{"formula": "cubic spinel ZnGa2O4", "xc": "diffusion Monte Carlo on cohesion (with LDA's fixed nodes)", "DMC cohesive energy [eV per atom]": 4.78}